Computed values

Compound  Space group  Case  Method  Remark  Result
L21 ScCu2Al  -  (110) slab, 4.3 Å thick  SOGGA  -  surface energy σ 1.67 J m⁻²
Al6 Fe5 Ni1  Cmmm, orthorhombic  -  GGA-PBEsol  -  average volume per atom 11.5 Å^3/atom
Au3 Bi1 Sn3  R-3, rhombohedral  -  GGA-PBEsol  -  average volume per atom 25.5 Å^3/atom
In1 La1 Mg1 Zn2  I-4m2, tetragonal  (100) slab, 8.8 Å thick  HSE  doubtful  density of states N(E) averaged over approximately EF ± 0.2 eV 0.458 states/eV per atom
O4 Ti1 V1  Pnc2, orthorhombic  neutral O monovacancy (next to 1 Ti and 2 V), 24-atom cell, chemical potentials of the pure elements  vdW-DF2  doubtful: it includes the strain energy of another functional's geometry  energy of formation 4.65 eV
La1 Mg2 N4 Ta1  Pmn21, orthorhombic  substitutional As impurity at the N site (site 1 of 3), on 1 of 16 sublattice sites  GGA-PBEsol  -  energy of substitution 1.79 eV
Cr2 N1 Rh1  R3m, rhombohedral  (11-20) slab, 4.0 Å thick  HSE  -  calculated bandgap energy 0.00 eV
Ag1 Al4 Ni3  P4/mmm, tetragonal  substitutional Fe impurity at the Ni site (site 1 of 2), on 1 of 12 sublattice sites  r²SCAN  -  unit-cell parameter a 2.879 angstrom; length of lattice vector c 12.40 angstrom; average distance from the dopant site to its 8 nearest neighbors 2.475 angstrom; lattice volume change on a per-atom basis 0.188 %